DFT results

crystal; symmetry; case; theory; remark; result
TaZr₃C; Pm-3m; -; LDA+SOC; -; softest optical mode frequency at q = 0 (negative if unstable) 123.3 cm⁻¹
Zn₂MgSrGe₂; P-3m1; (0001) biaxial strain, ε = -2.4%; r²SCAN; -; "unit cell dimension a 4.168 Å; lattice parameter c 8.050 Å; crystal density 5.318 g/cm3; mean nearest-neighbor separation 2.634 Å; shortest Zn–neighbor distance in the first coordination shell 2.427 Å; distance from Zn to its farthest first-shell neighbor 2.427 Å"
Cd₃ZnSr₂Ge₂Si₂; C2; -; r²SCAN; -; V/N 22.3 Å3/atom
Nb₂Mg₃O₈; R-3m; -; BLYP; doubtful; average electron effective mass 2.49 m₀